DFT results

| Formula | Space group | Case | Theory | Result |
|---|---|---|---|---|
| Co2AuTe4 | I4_1/amd, #141 | nickel atom occupying a cobalt lattice site (NiCo), 1/8 substitution | optB88-vdW | D(E) averaged from about 0.4 eV below to about 0.4 eV above E_F 0.499 states/eV per atom |
| Ti2Pt9In | P4/mmm, #123 | molybdenum atom occupying a titanium lattice site (MoTi), 1/4 substitution | r2SCAN meta-GGA | D(E) averaged from about 0.4 eV below to about 0.4 eV above E_F 0.481 states/eV per atom; spin polarisation of the electronic states near the Fermi level 10.85 %; net spin magnetisation per cell 0.722 μB; maximum atom-resolved spin moment 0.580 μB |